Computed values

[r2SCAN+U+rVV10 shifted to the HSE06 gap] Cl₈Fe₂KRb [C2/m, monoclinic]: long-wavelength limit of the optical refractive index n_∞ = 1.69, high-frequency dielectric constant = 2.86, index of refraction at 589 nm = 1.74, optical birefringence (λ → ∞) = 0.038, Δn at 589 nm = 0.045, constringence = 16
[r2SCAN shifted to the HSE06 gap] AlAmO₅Ra₂ [P2₁, monoclinic]: long-wavelength limit of the optical refractive index n_∞ = 2.03, high-frequency dielectric constant = 4.14, index of refraction at 589 nm = 2.26, optical birefringence (λ → ∞) = 0.232, Δn at 589 nm = 0.492, photon energy at which the direct absorption coefficient reaches 1 μm⁻¹ = 2.60 eV
[r2SCAN shifted to the HSE06 gap] O₈PuRb₃V₂ [P3̄m1, trigonal]: long-wavelength limit of the optical refractive index n_∞ = 1.93, high-frequency dielectric constant = 3.74, index of refraction at 589 nm = 2.07, optical birefringence (λ → ∞) = 0.013, Δn at 589 nm = 0.090, photon energy at which the direct absorption coefficient reaches 1 μm⁻¹ = 2.48 eV
[r2SCAN+rVV10 shifted to the HSE06 gap] Fr₂H₃K [Immm, orthorhombic]: long-wavelength limit of the optical refractive index n_∞ = 1.76, high-frequency dielectric constant = 3.10, index of refraction at 589 nm = 1.83, optical birefringence (λ → ∞) = 0.012, Δn at 589 nm = 0.016, constringence = 12
[r2SCAN shifted to the HSE06 gap] Ba₃O₇Sr₄ [Immm, orthorhombic]: long-wavelength limit of the optical refractive index n_∞ = 1.87, high-frequency dielectric constant = 3.51, index of refraction at 589 nm = 1.91, optical birefringence (λ → ∞) = 0.004, Δn at 589 nm = 0.005, constringence = 32
[r2SCAN+U shifted to the HSE06 gap] F₆InLi₂V [P1, triclinic]: long-wavelength limit of the optical refractive index n_∞ = 1.60, high-frequency dielectric constant = 2.56, index of refraction at 589 nm = 1.63, optical birefringence (λ → ∞) = 0.033, Δn at 589 nm = 0.036, constringence = 31
[r2SCAN shifted to the HSE06 gap + spin-orbit coupling] 6H-CdI₂ [P3̄m1, trigonal]: long-wavelength limit of the optical refractive index n_∞ = 2.23, high-frequency dielectric constant = 4.98, index of refraction at 589 nm = 2.34, optical birefringence (λ → ∞) = 0.034, Δn at 589 nm = 0.038, constringence = 15 [experiment: CdI2 (phase not stated): refractive index 2.7 (at 600 nm), electronic permittivity 4.6 (in the basal plane, infrared reflectivity), size of the birefringence 0.2 (single crystal, at 650 nm, approximate, uniaxial negative)]
[r2SCAN shifted to the HSE06 gap] BiCaO₆Sc₂ [R3, rhombohedral]: long-wavelength limit of the optical refractive index n_∞ = 2.30, high-frequency dielectric constant = 5.31, index of refraction at 589 nm = 2.49, optical birefringence (λ → ∞) = 0.090, Δn at 589 nm = 0.372, photon energy at which the direct absorption coefficient reaches 1 μm⁻¹ = 1.36 eV
[r2SCAN+rVV10 shifted to the HSE06 gap] Br₆InNaRb₂ [I4/m, tetragonal]: long-wavelength limit of the optical refractive index n_∞ = 1.79, high-frequency dielectric constant = 3.22, index of refraction at 589 nm = 1.84, optical birefringence (λ → ∞) = 0.000, Δn at 589 nm = 0.001, constringence = 24
[r2SCAN shifted to the HSE06 gap] N₄OsSr₂ [P2₁/m, monoclinic]: long-wavelength limit of the optical refractive index n_∞ = 2.36, high-frequency dielectric constant = 5.57, index of refraction at 589 nm = 2.52, optical birefringence (λ → ∞) = 0.081, Δn at 589 nm = 0.103, constringence = 9.9
[r2SCAN shifted to the HSE06 gap] Ba₅Bi₅O₁₃ [C2, monoclinic]: long-wavelength limit of the optical refractive index n_∞ = 2.46, high-frequency dielectric constant = 6.07, index of refraction at 589 nm = 2.52, optical birefringence (λ → ∞) = 0.115, Δn at 589 nm = 0.271, photon energy at which the direct absorption coefficient reaches 1 μm⁻¹ = 1.01 eV
[r2SCAN+rVV10 shifted to the HSE06 gap] Br₄SrZn [I4₁/a, tetragonal]: long-wavelength limit of the optical refractive index n_∞ = 1.88, high-frequency dielectric constant = 3.53, index of refraction at 589 nm = 1.92, optical birefringence (λ → ∞) = 0.024, Δn at 589 nm = 0.027, constringence = 31
[r2SCAN shifted to the HSE06 gap] Li2TiSe3 [C2/m]: long-wavelength limit of the optical refractive index n_∞ = 3.26, high-frequency dielectric constant = 10.6, index of refraction at 589 nm = 2.86, optical birefringence (λ → ∞) = 0.454, Δn at 589 nm = 0.769, photon energy at which the direct absorption coefficient reaches 1 μm⁻¹ = 1.45 eV
[r2SCAN shifted to the HSE06 gap] F₆KTlZn [P3̄1c, trigonal]: long-wavelength limit of the optical refractive index n_∞ = 1.46, high-frequency dielectric constant = 2.14, index of refraction at 589 nm = 1.48, optical birefringence (λ → ∞) = 0.035, Δn at 589 nm = 0.037, constringence = 56
[r2SCAN+rVV10 shifted to the HSE06 gap] Br₆Cs₂NaSb [Fm3̄m, cubic]: long-wavelength limit of the optical refractive index n_∞ = 1.97, high-frequency dielectric constant = 3.90, index of refraction at 589 nm = 2.07, constringence = 12, photon energy at which the direct absorption coefficient reaches 1 μm⁻¹ = 3.41 eV, computed absorption onset energy minus bandgap = 0.24 eV
[r2SCAN+rVV10 shifted to the HSE06 gap] Sr2ThS4 [Pbam]: long-wavelength limit of the optical refractive index n_∞ = 2.23, high-frequency dielectric constant = 4.99, index of refraction at 589 nm = 2.33, optical birefringence (λ → ∞) = 0.034, Δn at 589 nm = 0.040, constringence = 17
[r2SCAN+U+rVV10 shifted to the HSE06 gap] CdI2-type VI2 [P-3m1]: long-wavelength limit of the optical refractive index n_∞ = 2.15, high-frequency dielectric constant = 4.60, index of refraction at 589 nm = 2.22, optical birefringence (λ → ∞) = 0.077, Δn at 589 nm = 0.092, constringence = 21
[r2SCAN+U shifted to the HSE06 gap] Cr₂Mg₂O₇ [C2/m, monoclinic]: long-wavelength limit of the optical refractive index n_∞ = 2.87, high-frequency dielectric constant = 8.24, optical birefringence (λ → ∞) = 1.456, Δn at 589 nm = 2.312, photon energy at which the direct absorption coefficient reaches 1 μm⁻¹ = 1.03 eV, computed absorption onset energy minus bandgap = 0.04 eV
[r2SCAN+rVV10 shifted to the HSE06 gap] CeCl₈Cs₂ [C2/m, monoclinic]: long-wavelength limit of the optical refractive index n_∞ = 1.75, high-frequency dielectric constant = 3.06, index of refraction at 589 nm = 1.81, optical birefringence (λ → ∞) = 0.156, Δn at 589 nm = 0.180, constringence = 16
[r2SCAN shifted to the HSE06 gap] Na6Mo10O33 [P-1]: long-wavelength limit of the optical refractive index n_∞ = 2.06, high-frequency dielectric constant = 4.25, index of refraction at 589 nm = 2.13, optical birefringence (λ → ∞) = 0.086, Δn at 589 nm = 0.087, constringence = 22
[r2SCAN+rVV10 shifted to the HSE06 gap] C15H10N2O [P-1]: long-wavelength limit of the optical refractive index n_∞ = 1.84, high-frequency dielectric constant = 3.37, index of refraction at 589 nm = 1.90, optical birefringence (λ → ∞) = 0.391, Δn at 589 nm = 0.452, constringence = 17
[r2SCAN shifted to the HSE06 gap] B₂CaS₄ [P2₁/c, monoclinic]: long-wavelength limit of the optical refractive index n_∞ = 2.26, high-frequency dielectric constant = 5.10, index of refraction at 589 nm = 2.33, optical birefringence (λ → ∞) = 0.067, Δn at 589 nm = 0.077, constringence = 24
[r2SCAN shifted to the HSE06 gap] KO₆ScSe₂ [Pnma, orthorhombic]: long-wavelength limit of the optical refractive index n_∞ = 1.81, high-frequency dielectric constant = 3.27, index of refraction at 589 nm = 1.84, optical birefringence (λ → ∞) = 0.113, Δn at 589 nm = 0.123, constringence = 37
[r2SCAN+rVV10 shifted to the HSE06 gap] C4H10N4O2 [C2/c]: long-wavelength limit of the optical refractive index n_∞ = 1.64, high-frequency dielectric constant = 2.70, index of refraction at 589 nm = 1.67, optical birefringence (λ → ∞) = 0.276, Δn at 589 nm = 0.303, constringence = 36
[r2SCAN+U+rVV10 shifted to the HSE06 gap] Br₆Cl₂MnNa₆ [Fm3̄m, cubic]: long-wavelength limit of the optical refractive index n_∞ = 1.70, high-frequency dielectric constant = 2.90, index of refraction at 589 nm = 1.73, constringence = 36, photon energy at which the direct absorption coefficient reaches 1 μm⁻¹ = 5.53 eV, computed absorption onset energy minus bandgap = 0.62 eV
[r2SCAN shifted to the HSE06 gap] FO₄RhS [P1̄, triclinic]: long-wavelength limit of the optical refractive index n_∞ = 2.00, high-frequency dielectric constant = 3.99, index of refraction at 589 nm = 2.08, optical birefringence (λ → ∞) = 0.082, Δn at 589 nm = 0.105, constringence = 15
[r2SCAN+U shifted to the HSE06 gap] KMnF3 [I4/mcm]: long-wavelength limit of the optical refractive index n_∞ = 1.47, high-frequency dielectric constant = 2.17, index of refraction at 589 nm = 1.48, optical birefringence (λ → ∞) = 0.002, Δn at 589 nm = 0.002, constringence = 75 [experiment: KMnF3 (cubic, Pm-3m): refractive index 1.4464 (at 605 nm, 298 K), electronic permittivity 2.1 (300 K, infrared reflection)]
[r2SCAN+U shifted to the HSE06 gap] Ce₂O₉Se₃ [Pnma, orthorhombic]: long-wavelength limit of the optical refractive index n_∞ = 1.86, high-frequency dielectric constant = 3.45, index of refraction at 589 nm = 1.88, optical birefringence (λ → ∞) = 0.062, Δn at 589 nm = 0.065, constringence = 46
[r2SCAN+U shifted to the HSE06 gap] As₂Ba₂FeO₆ [C2/m, monoclinic]: long-wavelength limit of the optical refractive index n_∞ = 1.90, high-frequency dielectric constant = 3.60, index of refraction at 589 nm = 1.95, optical birefringence (λ → ∞) = 0.062, Δn at 589 nm = 0.074, constringence = 21
[r2SCAN+rVV10 shifted to the HSE06 gap] Ba2TiS4 [P21/m]: long-wavelength limit of the optical refractive index n_∞ = 2.29, high-frequency dielectric constant = 5.24, index of refraction at 589 nm = 2.43, optical birefringence (λ → ∞) = 0.011, Δn at 589 nm = 0.026, constringence = 12
[r2SCAN+U shifted to the HSE06 gap] MgTi2O4 [Imma]: long-wavelength limit of the optical refractive index n_∞ = 2.13, high-frequency dielectric constant = 4.52, index of refraction at 589 nm = 2.33, optical birefringence (λ → ∞) = 0.060, Δn at 589 nm = 0.106, photon energy at which the direct absorption coefficient reaches 1 μm⁻¹ = 2.37 eV
[r2SCAN shifted to the HSE06 gap] F₈Ra₂Ru [C2/m, monoclinic]: long-wavelength limit of the optical refractive index n_∞ = 1.54, high-frequency dielectric constant = 2.38, index of refraction at 589 nm = 1.56, optical birefringence (λ → ∞) = 0.049, Δn at 589 nm = 0.054, constringence = 53